Within r²SCAN+U, Li3Ti2O5 (space group Cm) is found to have a heat of formation of -2.9 eV/atom.

AgHgSCl (space group Pmma) was studied in HSE06, where its calculated E<sub>g</sub>^dir equals 2.68 eV.

Within PBEsol+DMFT at 600 K with U = 5.5 eV, CaFeO2 (space group P-421m) (u: 5.5, double counting: following, kelvin: 600) is found to have a DMFT magnetic-ion character of the band-edge states (lesser of the two edge values, 0 if there is no gap or a broad band defines it) of 84 %.

Within r²SCAN+rVV10, NaLi<sub>4</sub>I<sub>5</sub> (space group P3m1) is found to have a ρ of 3.90 g/cm3, a formation energy ΔE<sub>cp</sub> relative to the most competing phases of 29 meV/atom and a cohesive energy of 2.85 eV/atom.